| formula | space group | method | volume per atom [Å^3/atom] |
|---|---|---|---|
| CuCdAlTe3 | No. 20 | HSEsol | 29.0 |
| ScAg2In4 | No. 123 | r2SCAN | 22.1 |